First-principles data

compound, space group, system, method, remark, formation energy (EF = Eg/2) [eV]
Mg2Cd2TeSe3, C2, "Se on Te's site, in the growth that favours it most", r2SCAN+rVV10 with HSE06 band edges, "Its formation energy is below zero at every Fermi level, so either the crystal takes up this defect in bulk, or a competing phase that would limit it isn't listed", -0.23
Zn2AlO2N, "Cmc2_1, no. 36", "nitrogen antisite on the oxygen site (N(O)), in equilibrium with the competing phases the host would decompose into", r2SCAN with HSE06 band edges, -, 1.23
BiSe2, "C2/m, no. 12", "nitrogen substitutional on selenium (N(Se)), most favourable growth environment for this defect, position 4i, (x, y, z) = (0.42, 0, 0.04)", r2SCAN+rVV10 with HSE06 band edges, -, 3.65
Si2(CN2)N2, Aea2, "Cr on C's site, in equilibrium with the phases into which the crystal would decompose", r2SCAN with HSE06 band edges, -, 4.03
MgSe2O5, "Pbcn, no. 60", "magnesium self-interstitial (Mg(i)), optimal growth conditions for forming the defect", r2SCAN with HSE06 band edges, further charges may be stable, 3.62
PtSi3P2, P1, "S on P's site, site 1a at 0.64 0.98 0.76, in the growth that favours it most", r2SCAN with HSE06 band edges, -, 0.64
MgCd2Se2S, "Cmc2_1, no. 36", "vacancy on the magnesium sublattice (V(Mg)), optimal growth conditions for forming the defect", r2SCAN+rVV10 with HSE06 band edges, -, 1.72
chalcopyrite MgGeP2, -, "phosphorus self-interstitial (P(i)), optimal growth conditions for forming the defect", r2SCAN with HSE06 band edges, -, 2.51
Cu2CdSnTe3S, Cm, "Te vacancy, site 2a at 0.61 0 0.19, in the growth that favours it most", r2SCAN+rVV10 with HSE06 band edges, further charges may be stable, 1.35
β-GaS, "P6_3/mmc, no. 194", "bromine substitutional on sulfur (Br(S)), optimal growth conditions for forming the defect", r2SCAN+rVV10 with HSE06 band edges, -, 1.05
celestine (SrSO4), Pnma, "interstitial Cu, in the growth that favours it most", r2SCAN with HSE06 band edges, further charges may be stable, 3.04
CdGa4As4S, R3m, "Cd vacancy, in the growth that favours it most", r2SCAN with HSE06 band edges, further charges may be stable, 1.07